First-principles data

ThLaSe$_{4}$Cl$_{4}$ (space group C2, no. 5) was studied in optPBE-vdW (remark: doubtful: the cell and its end members may not have kept one structure), where its E$_{mix}$ (ref. ThSe$_{2}$Cl$_{2}$ and LaSe$_{2}$Cl$_{2}$, both C2/m) equals -19.54 meV per atom.